* trigonal Au1 In2 Pd1 (space group No. 164), (0001) biaxial strain, ε = +1.5%: DFT-HSE06 (remark: without LO-TO splitting) maximum zone-center phonon frequency (no LO-TO splitting) 197 1/cm
* δ-AuSn (space group No. 194), uniaxial [0001] strain of +1%: HSE12 (remark: without LO-TO splitting) maximum zone-center phonon frequency (no LO-TO splitting) 148 1/cm